Ga₃Al₅P₇Sb in Cm | DFT-LDA (remark: doubtful: it includes the strain energy of another functional's geometry) | energy of mixing from Ga8P7Sb and Al8P7Sb in the Cm structure 5.559 meV/atom